{"formula": "triclinic ZrIn7Sc7PbF48", "sg": "No. 1", "xc": "r²SCAN0", "mean atomic volume [Å^3/atom]": 16}
{"formula": "trigonal GaGeSi4Se", "sg": "No. 164", "xc": "r²SCAN+rVV10", "net magnetization [μ_B/atom]": 0.0}
{"formula": "monoclinic AlYBr6", "sg": "No. 15", "xc": "r2SCAN", "mean atomic volume [Å^3/atom]": 41}
{"formula": "triclinic Nd3Cu2HfPO28S3Te4", "sg": "No. 1", "xc": "r²SCAN+U", "formation energy from the elements [eV/atom]": -2.1}
{"formula": "trigonal Ga12In11Ge2P23", "sg": "No. 156", "xc": "HSE06", "mean atomic volume [Å^3/atom]": 23}
{"formula": "rhombohedral Co3MnTa2", "sg": "No. 166", "xc": "r2SCAN", "volumetric mass density [g/cc]": 12.81, "formation energy with respect to competing phases [meV atom⁻¹]": 139, "crystal binding energy relative to isolated atoms [eV/atom]": 5.64, "D(E_F) [per eV per atom]": 1.05}
{"formula": "tetragonal HgCaF4 (101)", "sg": "No. 123", "xc": "r²SCAN+rVV10", "specific surface energy [J m-2]": 0.6}
{"formula": "trigonal Rh2KRb2I9", "sg": "No. 164", "xc": "vdW-DF-cx", "volumetric mass density [g/cc]": 4.96, "formation energy with respect to competing phases [meV atom⁻¹]": 28}
{"formula": "monoclinic Zn7BiO3F13", "sg": "No. 4", "xc": "r²SCAN+rVV10", "bulk elastic modulus [GPa]": 121}
{"formula": "monoclinic Ba8V15TcO64Se8", "sg": "No. 6", "xc": "HSE06", "computed E_g (with SOC) [eV]": 1.71}
{"formula": "La2WO6", "sg": "P212121", "xc": "r2SCAN", "remark": "without LO-TO splitting", "maximum zone-center phonon frequency (no LO-TO splitting) [cm⁻¹]": 841}
{"formula": "orthorhombic Ba9As2Se6 (110)", "sg": "No. 63", "xc": "r2SCAN", "remark": "may be polar", "specific surface energy [J m-2]": 0.6}
{"formula": "orthorhombic CoCaP", "sg": "No. 62", "xc": "r2SCAN", "shear modulus [GPa]": 35, "Young's modulus [GPa]": 88}
{"formula": "orthorhombic WBaS4 (001)", "sg": "No. 62", "xc": "r²SCAN+rVV10", "ionization energy [eV]": 6.2}
{"formula": "orthorhombic Mg3Te2Se", "sg": "No. 36", "xc": "r²SCAN+rVV10", "formation energy from the elements [eV/atom]": -1.2}
{"formula": "hexagonal Re4TaC3", "sg": "No. 187", "xc": "r2SCAN", "net magnetization [μ_B/atom]": 0.0}